{"formula": "reaction Mo(PhEt)* + O* → Mo(cyclo[C(CHCH3)CHCHCHCHCH])* + OH* on Mo(321)", "case": "PhEt: ethylbenzene", "xc": "rev-vdW-DF2", "TS C···H distance (bond cleavage) [angstrom]": 1.51, "d(H–O) at the transition state for the incipient bond [angstrom]": 1.14, "modulus of the imaginary harmonic frequency of the transition structure on a rigid slab [cm^-1]": 780, "net Bader charge of the adsorbate at the transition state [e]": -2.03, "zero-point energy contribution to the forward activation barrier [eV]": -0.12}
{"formula": "the reaction CH2C(CH)O* + O* → CH2C(C)O* + OH* on Ru(0001)", "xc": "rev-vdW-DF2", "TS C···H distance (bond cleavage) [angstrom]": 1.48, "d(H–O) at the transition state for the incipient bond [angstrom]": 1.27, "modulus of the imaginary harmonic frequency of the transition structure on a rigid slab [cm^-1]": 1649, "net Bader charge of the adsorbate at the transition state [e]": -1.56, "zero-point energy contribution to the forward activation barrier [eV]": -0.14}
{"formula": "CH3N(CH3)CH2C(CH3)O(ads) → CH3N(CH3)CH2C(CH2)O(ads) + H(ads) on the Cu(111) surface", "xc": "rev-vdW-DF2", "TS C···H distance (bond cleavage) [angstrom]": 1.76, "modulus of the imaginary harmonic frequency of the transition structure on a rigid slab [cm^-1]": 724, "net Bader charge of the adsorbate at the transition state [e]": -0.48, "zero-point energy contribution to the forward activation barrier [eV]": -0.18}
{"formula": "surface reaction Ti(CH3)2(ads) → Ti(CH2)(CH3)(ads) + H(ads) on C49-TiSi2(021) with Si termination (lattice parameters a < c < b)", "xc": "rev-vdW-DF2", "remark": "the barrier may be far too high, as the path may not begin at the reactant's lowest pose", "TS C···H distance (bond cleavage) [angstrom]": 1.59, "modulus of the imaginary harmonic frequency of the transition structure on a rigid slab [cm^-1]": 899, "net Bader charge of the adsorbate at the transition state [e]": -0.31, "zero-point energy contribution to the forward activation barrier [eV]": -0.18}